Co2IrRu3Ti2 in Pmm2 by SevenNet-0 (machine-learned potential) (remark: doubtful: it relaxed to a cell whose proportions differ from the given one's by over 8%) -> shear modulus (Hill average) 31.74 GPa, Young's modulus (Hill average) 90.72 GPa, Poisson's ratio (Hill average) 0.429, longitudinal speed of sound in a polycrystal 4.840 km/s, transverse speed of sound in a polycrystal 1.706 km/s, elastic Debye temperature 242.5 K
AlGaIn2Sb4 in Amm2 by PBEsol -> shear modulus (Hill average) 22.98 GPa, Young's modulus (Hill average) 59.15 GPa, Poisson's ratio (Hill average) 0.287, Vickers hardness (empirical estimate) 3.470 GPa, longitudinal speed of sound in a polycrystal 3.804 km/s, transverse speed of sound in a polycrystal 2.078 km/s
Cd2MgSSe2 in Imm2 by PBEsol -> shear modulus (Hill average) 15.93 GPa, Young's modulus (Hill average) 43.47 GPa, Poisson's ratio (Hill average) 0.364, longitudinal speed of sound in a polycrystal 4.008 km/s, transverse speed of sound in a polycrystal 1.853 km/s
Co4TiGe3 in I4/mmm by PET-OMat-S (machine-learned potential) -> shear modulus (Hill average) 38.88 GPa, Young's modulus (Hill average) 107.8 GPa, elastic constant C11 225.9 GPa, elastic constant C12 101.4 GPa, elastic constant C13 145.1 GPa, elastic constant C33 186.3 GPa
NiNbGe in P4/nmm by MACE-MPA-0 (machine-learned potential) -> shear modulus (Hill average) 66.67 GPa, Young's modulus (Hill average) 178.1 GPa, elastic constant C11 231.0 GPa, elastic constant C12 182.8 GPa, elastic constant C13 131.8 GPa, elastic constant C33 269.2 GPa
Ag8V in I4/mmm by PET-OMat-S (machine-learned potential) -> shear modulus (Hill average) 22.73 GPa, Young's modulus (Hill average) 62.61 GPa, elastic constant C11 121.3 GPa, elastic constant C12 55.90 GPa, elastic constant C13 79.03 GPa, elastic constant C33 93.74 GPa
InNi2ScN in P4/mmm by PET-OMat-S (machine-learned potential) -> shear modulus (Hill average) 54.94 GPa, Young's modulus (Hill average) 145.0 GPa, elastic constant C11 180.9 GPa, elastic constant C12 126.1 GPa, elastic constant C13 71.47 GPa, elastic constant C33 317.2 GPa
CaPbTe2 in P4/mmm by r2SCAN -> shear modulus (Hill average) 24.87 GPa, Young's modulus (Hill average) 62.18 GPa, elastic constant C11 74.11 GPa, elastic constant C12 38.80 GPa, elastic constant C13 11.16 GPa
Cu2Rb2Cs2PAs in Pm by PET-OMat-S (machine-learned potential) -> shear modulus (Hill average) 4.33 GPa, Young's modulus (Hill average) 11.92 GPa, Poisson's ratio (Hill average) 0.375, longitudinal speed of sound in a polycrystal 2.273 km/s, transverse speed of sound in a polycrystal 1.016 km/s, elastic Debye temperature 106.3 K
Y5Ti3Sb8 in R-3m by MACE-MPA-0 (machine-learned potential) -> shear modulus (Hill average) 37.01 GPa, Young's modulus (Hill average) 92.82 GPa, elastic constant C11 108.9 GPa, elastic constant C12 29.32 GPa, elastic constant C13 48.50 GPa, elastic constant C33 96.04 GPa
Ga7InSe7S in P3m1 by PET-OMAD-S+D3(BJ) (machine-learned potential) -> shear modulus (Hill average) 21.66 GPa, Young's modulus (Hill average) 54.66 GPa, elastic constant C11 92.57 GPa, elastic constant C12 30.01 GPa, elastic constant C13 14.76 GPa, elastic constant C33 55.83 GPa
PdNi3 in Imm2 by MACE-MPA-0 (machine-learned potential) -> shear modulus (Hill average) 76.72 GPa, Young's modulus (Hill average) 202.9 GPa, Poisson's ratio (Hill average) 0.322, longitudinal speed of sound in a polycrystal 5.512 km/s, transverse speed of sound in a polycrystal 2.822 km/s, elastic Debye temperature 409.1 K
CoPdCu in Imm2 by MACE-MPA-0 (machine-learned potential) -> shear modulus (Hill average) 62.14 GPa, Young's modulus (Hill average) 164.2 GPa, Poisson's ratio (Hill average) 0.321, longitudinal speed of sound in a polycrystal 4.921 km/s, transverse speed of sound in a polycrystal 2.525 km/s, elastic Debye temperature 358.1 K
SnNi5Mg in P4/mmm by PET-OMat-S (machine-learned potential) -> shear modulus (Hill average) 43.52 GPa, Young's modulus (Hill average) 117.5 GPa, elastic constant C11 147.4 GPa, elastic constant C12 120.6 GPa, elastic constant C13 113.0 GPa, elastic constant C33 189.8 GPa
Ga2Cu3Pd3 in Pmmm by PET-OMat-S (machine-learned potential) -> shear modulus (Hill average) 50.04 GPa, Young's modulus (Hill average) 134.5 GPa, Poisson's ratio (Hill average) 0.344, longitudinal speed of sound in a polycrystal 4.650 km/s, transverse speed of sound in a polycrystal 2.268 km/s, elastic Debye temperature 315.8 K
Hg2AgMgTe4 in Ama2 by PET-MAD-S 1.6 (machine-learned potential) -> shear modulus (Hill average) 7.57 GPa, Young's modulus (Hill average) 21.31 GPa, Poisson's ratio (Hill average) 0.408, longitudinal speed of sound in a polycrystal 2.758 km/s, transverse speed of sound in a polycrystal 1.087 km/s, elastic Debye temperature 113.4 K